{"formula": "RbAcSeS", "sg": "R3m", "xc": "r2SCAN+rVV10", "conduction-band effective mass parallel to the ab plane [m_e]": 0.57, "electron mass parallel to the c-axis [m_e]": 1.2}
{"formula": "MoTi2", "sg": "C2/m, #12", "xc": "DFT (r2SCAN)", "remark": "metallic, and in good metals electrons carry most of the heat", "bulk-to-shear modulus ratio": 2.62, "longitudinal elastic wave velocity (vl) [km s⁻¹]": 5.91, "transverse sound velocity [km s⁻¹]": 2.98, "average acoustic velocity [km s⁻¹]": 3.34, "Debye temperature [K]": 392, "minimal lattice thermal conductivity (k_min) [W/m-K]": 1.0}
{"formula": "Li2RbAs", "sg": "Pmmn, #59", "xc": "r2SCAN+rVV10", "hole effective mass along a [m_e]": 0.25, "effective mass of holes in the b direction [m_e]": 0.89, "effective hole mass along the crystallographic c axis [m_e]": 31}
{"formula": "C4H5N2SCl", "sg": "Cmcm, #63", "xc": "r2SCAN+rVV10", "S 3p electron count per atom (filled states)": 4.3, "normalized first moment of the occupied S 3p projected density of states about the VBM [eV]": -1.16, "Cl 3p electron count per atom (filled states)": 5.7, "normalized first moment of the occupied Cl 3p projected density of states about the VBM [eV]": -1.09}
{"formula": "CoFr3Br5", "sg": "I4/mcm, #140", "xc": "r2SCAN+U+rVV10", "magnetic moment at the Co site [μB]": 2.59}
{"formula": "Hf6PdSb2", "sg": "P-62m", "xc": "DFT (r2SCAN)", "free-carrier plasma frequency [eV]": 3.41, "r.m.s. Fermi speed [×10⁵ m/s]": 4.26, "product of resistivity and mean free path [×10⁻¹⁶ Ω m²]": 18.5, "lowest plasma frequency ωp [eV]": 1.48, "plasma frequency along the direction where it is highest [eV]": 5.51, "figure of merit ρλ along the optimal transport axis [×10⁻¹⁶ Ω m²]": 7.15}
{"formula": "PdHgTeO6", "sg": "P-31c, #163", "xc": "DFT (r2SCAN)", "mean atomic volume [Å³ per atom]": 12.8}
{"formula": "Ru2HoGe2", "sg": "I4/mmm, #139", "xc": "DFT (r2SCAN)", "⟨ε2^inter⟩ (800–2500 nm)": 22}
{"formula": "FeNi9Si2", "sg": "P4/mmm", "xc": "DFT (r2SCAN)", "magnetic moment at the Fe site [μB]": 3.24}
{"formula": "Ir3RuCa2Si4", "sg": "P-4m2, #115", "xc": "DFT (r2SCAN)", "heat of formation [eV atom⁻¹]": -0.92}
{"formula": "CdTl3Cs3Br8", "sg": "R-3m, #166", "xc": "r2SCAN+SOC", "spin-splitting energy ΔE (VB) [meV]": 0.00, "linear-in-k valence-band spin-splitting parameter [eV Å]": 0.00, "conduction-band spin splitting Δc [meV]": 0.00, "conduction-band spin-splitting coefficient α [eV Å]": 0.00}
{"formula": "HfScLa2As4", "sg": "P2/m, #10", "xc": "DFT (r2SCAN)", "shear modulus G [GPa]": 54.6, "Young's modulus [GPa]": 136, "negative ratio of transverse to axial strain": 0.24, "density [g/cm3]": 6.83, "inverse volume compressibility [GPa]": 88.7, "universal anisotropy index A^U": 0.77}
{"formula": "Y2CoZn", "sg": "P4/mmm", "xc": "DFT (r2SCAN)", "largest local spin moment inside an integration sphere [μB]": 1.52}
{"formula": "MnAgK2Br6", "sg": "P21/c, #14", "xc": "r2SCAN+U+rVV10", "heat of formation [eV atom⁻¹]": -1.28}
{"formula": "Fe4Cr", "sg": "Fmmm, #69", "xc": "DFT (r2SCAN)", "⟨q_Bader⟩(Cr) [e]": 0.23, "⟨q_Bader⟩(Fe) [e]": -0.06}
{"formula": "C12H9Ag3As2N2O12", "sg": "P-1, #2", "xc": "r2SCAN+rVV10", "bulk-to-shear modulus ratio": 3.51, "longitudinal elastic wave velocity (vl) [km s⁻¹]": 3.43, "transverse sound velocity [km s⁻¹]": 1.56, "average acoustic velocity [km s⁻¹]": 1.75, "Debye temperature [K]": 234, "minimal lattice thermal conductivity (k_min) [W/m-K]": 0.73}
{"formula": "Sc2InGe", "sg": "P21/m", "xc": "DFT (r2SCAN)", "average Bader volume of Sc [Å3]": 12.9, "average Bader volume of In [Å3]": 31.3, "average Bader volume of Ge [Å3]": 29.4}
{"formula": "InY8Se4", "sg": "I4/m, #87", "xc": "r2SCAN+rVV10", "principal EFG component Vzz at the In site [×10²¹ V/m²]": 1.03, "EFG asymmetry (In)": 0.00, "size of the In NMR quadrupolar coupling CQ [MHz]": 19.2, "In NQR frequency ν_NQR (highest line) [MHz]": 3.21, "principal EFG component Vzz at the Se site [×10²¹ V/m²]": 2.19, "EFG asymmetry (Se)": 0.65}
{"formula": "ZnPtNiLa", "sg": "R3m, #160", "xc": "DFT (r2SCAN)", "La 5d electron count per atom (filled states)": 2.3, "centre of gravity of the occupied La 5d states with respect to the Fermi energy [eV]": -2.60, "La 4f electron count per atom (filled states)": 0.2, "centre of gravity of the occupied La 4f states with respect to the Fermi energy [eV]": -2.06, "Ni 3d electron count per atom (filled states)": 9.0, "centre of gravity of the occupied Ni 3d states with respect to the Fermi energy [eV]": -1.46}
{"formula": "Nb12CuAl3", "sg": "Pmmm", "xc": "DFT (r2SCAN)", "L* (CIELAB colour)": 82, "CIELAB a* (+ red, − green)": 2, "yellowness (b*)": 3, "colour coordinate C* (CIELAB)": 3}
{"formula": "BiY6Te5", "sg": "C2/m, #12", "xc": "r2SCAN+rVV10", "average Bader volume of Y [Å3]": 17.3, "average Bader volume of Bi [Å3]": 43.1, "average Bader volume of Te [Å3]": 40.9}
{"formula": "Al2Zn2Pd3", "sg": "R-3m, #166", "xc": "DFT (r2SCAN)", "⟨q_Bader⟩(Pd) [e]": -1.46, "⟨q_Bader⟩(Zn) [e]": 0.34, "⟨q_Bader⟩(Al) [e]": 1.84}
{"formula": "LaPd3S4", "sg": "Pm-3n", "xc": "DFT (r2SCAN)", "remark": "metallic, and in good metals electrons carry most of the heat", "bulk-to-shear modulus ratio": 3.01, "longitudinal elastic wave velocity (vl) [km s⁻¹]": 4.98, "transverse sound velocity [km s⁻¹]": 2.39, "average acoustic velocity [km s⁻¹]": 2.68, "Debye temperature [K]": 298, "minimal lattice thermal conductivity (k_min) [W/m-K]": 0.75}
{"formula": "Pd6AgSe8", "sg": "R-3, #148", "xc": "DFT (r2SCAN)", "ρλ product along the least favorable axis [×10⁻¹⁶ Ω m²]": 33.5}
{"formula": "ZnLa4Ca", "sg": "P4/mmm, #123", "xc": "DFT (r2SCAN)", "bulk modulus [GPa]": 26}
{"formula": "AlCoSc", "sg": "P-62m, #189", "xc": "DFT (r2SCAN)", "free-carrier plasma frequency [eV]": 2.42, "r.m.s. Fermi speed [×10⁵ m/s]": 2.56, "product of resistivity and mean free path [×10⁻¹⁶ Ω m²]": 22.3, "lowest plasma frequency ωp [eV]": 1.98, "plasma frequency along the direction where it is highest [eV]": 3.12, "figure of merit ρλ along the optimal transport axis [×10⁻¹⁶ Ω m²]": 13.6}
{"formula": "Ti2CrCoRh2Al2", "sg": "P-4m2", "xc": "DFT (r2SCAN)", "distance between the nearest cobalt and aluminum atoms [Å]": 2.58, "distance between the nearest rhodium and aluminum atoms [Å]": 2.58, "distance between the nearest titanium and cobalt atoms [Å]": 2.59, "distance between the nearest titanium and rhodium atoms [Å]": 2.59, "distance between the nearest titanium and chromium atoms [Å]": 2.63}
{"formula": "Ir2NiNb", "sg": "P4/mmm, #123", "xc": "DFT (r2SCAN)", "principal EFG component Vzz at the Nb site [×10²¹ V/m²]": -3.06, "EFG asymmetry (Nb)": 0.00, "size of the Nb NMR quadrupolar coupling CQ [MHz]": 23.6, "Nb NQR frequency ν_NQR (highest line) [MHz]": 3.94, "principal EFG component Vzz at the Ni site [×10²¹ V/m²]": 0.13, "EFG asymmetry (Ni)": 0.00}
{"formula": "InRh4Ca2As3", "sg": "P-4m2, #115", "xc": "DFT (r2SCAN)", "average Bader volume of Ca [Å3]": 13.4, "average Bader volume of Rh [Å3]": 20.3, "average Bader volume of In [Å3]": 17.7, "average Bader volume of As [Å3]": 19.4}
{"formula": "UScO4", "sg": "P21/c, #14", "xc": "r2SCAN+U", "largest local spin moment inside an integration sphere [μB]": 0.89, "energy difference E_non-AM − EAM between the most stable non-altermagnetic and altermagnetic orders [meV per magnetic atom]": -0.4}
{"formula": "Pt12NiFe3", "sg": "P4/mmm, #123", "xc": "DFT (r2SCAN)", "heat of formation [eV atom⁻¹]": -0.25}
{"formula": "MnCrP2", "sg": "Pmc21, #26", "xc": "DFT (r2SCAN)", "N(EF) [per eV per atom]": 0.46}